First-principles data

According to PBE+D3(BJ), Zr2SSe2Te (space group P3m1, No. 156) has a density of states within about 0.4 eV of the Fermi level of 0.467 states/eV per atom.